According to r2SCAN+rVV10, C14H14CoN2O8 (No. 2) has an averaged N self-IFC of 804 N/m, an averaged H self-IFC of 234 N/m, an averaged Co self-IFC of 193 N/m, an averaged C self-IFC of 808 N/m and an averaged O self-IFC of 411 N/m. At the r2SCAN+U level, V2OF4 (No. 15) shows an averaged V self-IFC of 345 N/m, an averaged O self-IFC of 166 N/m and an averaged F self-IFC of 125 N/m. At the DFT-r2SCAN level, CuPtTeO6 (No. 15) shows an averaged Cu self-IFC of 124 N/m, an averaged Pt self-IFC of 740 N/m, an averaged Te self-IFC of 642 N/m and an averaged O self-IFC of 246 N/m. According to r2SCAN+rVV10, AlGeTe (No. 166) has an averaged Al self-IFC of 143 N/m, an averaged Ge self-IFC of 175 N/m and an averaged Te self-IFC of 114 N/m. According to r2SCAN+U, indium chromium vanadium oxide (In2CrVO6) (No. 146) has an averaged In self-IFC of 258 N/m, an averaged Cr self-IFC of 340 N/m, an averaged V self-IFC of 293 N/m and an averaged O self-IFC of 200 N/m. At the DFT-r2SCAN level, CaCuSeF (P4/nmm) shows an averaged Ca self-IFC of 95 N/m, an averaged Cu self-IFC of 39 N/m, an averaged Se self-IFC of 106 N/m and an averaged F self-IFC of 87 N/m. According to r2SCAN+rVV10, La4N2S3 (C2/m) has an averaged La self-IFC of 163 N/m, an averaged N self-IFC of 147 N/m and an averaged S self-IFC of 82 N/m. At the DFT-r2SCAN level, SmIr2Si2 (I4/mmm) shows an averaged Sm self-IFC of 117 N/m, an averaged Ir self-IFC of 270 N/m and an averaged Si self-IFC of 209 N/m. According to DFT-r2SCAN, CsZnBP2O8 (No. 2) has an averaged Cs self-IFC of 26 N/m, an averaged Zn self-IFC of 201 N/m, an averaged B self-IFC of 490 N/m, an averaged P self-IFC of 1043 N/m and an averaged O self-IFC of 393 N/m. According to DFT-r2SCAN, scandium rhodium telluride (ScRhTe) (No. 216) has an averaged Sc self-IFC of 129 N/m, an averaged Rh self-IFC of 131 N/m and an averaged Te self-IFC of 161 N/m. According to r2SCAN+rVV10, indium rhodium fluoride (InRhF6) (No. 12) has an averaged In self-IFC of 318 N/m, an averaged Rh self-IFC of 602 N/m and an averaged F self-IFC of 153 N/m. According to DFT-r2SCAN, Ba12Cl5F19 (No. 189) has an averaged Ba self-IFC of 111 N/m, an averaged Cl self-IFC of 40 N/m and an averaged F self-IFC of 58 N/m. According to r2SCAN+U, iron titanium tantalum oxide (FeTiTaO6) (No. 102) has an averaged Fe self-IFC of 220 N/m, an averaged Ti self-IFC of 290 N/m, an averaged Ta self-IFC of 421 N/m and an averaged O self-IFC of 215 N/m. According to DFT-r2SCAN, LaBN2 (No. 2) has an averaged La self-IFC of 178 N/m, an averaged B self-IFC of 494 N/m and an averaged N self-IFC of 327 N/m. At the r2SCAN+U level, BaVAs2O8 (No. 14) shows an averaged Ba self-IFC of 72 N/m, an averaged V self-IFC of 571 N/m, an averaged As self-IFC of 757 N/m and an averaged O self-IFC of 273 N/m. At the DFT-r2SCAN level, shandite-type Co3Sn2S2 shows an averaged Co self-IFC of 173 N/m, an averaged Sn self-IFC of 109 N/m and an averaged S self-IFC of 213 N/m. At the DFT-r2SCAN level, layered antiperovskite Li7O2Br3 shows an averaged Li self-IFC of 50 N/m, an averaged O self-IFC of 138 N/m and an averaged Br self-IFC of 50 N/m. At the DFT-r2SCAN level, SrSbO2Cl (No. 63) shows an averaged Sr self-IFC of 95 N/m, an averaged Sb self-IFC of 312 N/m, an averaged O self-IFC of 179 N/m and an averaged Cl self-IFC of 39 N/m. According to DFT-r2SCAN, Li2EuGeS4 (No. 121) has an averaged Li self-IFC of 44 N/m, an averaged Eu self-IFC of 62 N/m, an averaged Ge self-IFC of 274 N/m and an averaged S self-IFC of 123 N/m. At the DFT-r2SCAN level, ZnGa2SeS3 (No. 1) shows an averaged Zn self-IFC of 104 N/m, an averaged Ga self-IFC of 179 N/m, an averaged Se self-IFC of 147 N/m and an averaged S self-IFC of 152 N/m. According to DFT-r2SCAN, CdIn2GeN4 (No. 121) has an averaged Cd self-IFC of 130 N/m, an averaged In self-IFC of 238 N/m, an averaged Ge self-IFC of 408 N/m and an averaged N self-IFC of 254 N/m. According to DFT-r2SCAN, grossite (CA2) has an averaged Ca self-IFC of 128 N/m, an averaged Al self-IFC of 457 N/m and an averaged O self-IFC of 296 N/m. According to r2SCAN+rVV10, Ba4As2S (No. 122) has an averaged Ba self-IFC of 60 N/m, an averaged As self-IFC of 68 N/m and an averaged S self-IFC of 46 N/m. At the DFT-r2SCAN level, post-aragonite barium carbonate shows an averaged Ba self-IFC of 89 N/m, an averaged C self-IFC of 876 N/m and an averaged O self-IFC of 368 N/m.